Within r2SCAN on HSE06 geometries, a pair made of a W-for-Hf substitution and a S-for-O substitution in m-hafnium oxide (charge +1, spin 1/2, on the O site with 4 Hf at a mean 2.20 Å, about C1 symmetry, nucleus: O with 1 W at 1.95 Å and 2 Hf at 2.10 Å, 1.95 Å from the atom with the most spin) is found to have a spin density integrated over the atom's Voronoi cell of 0.035 electrons.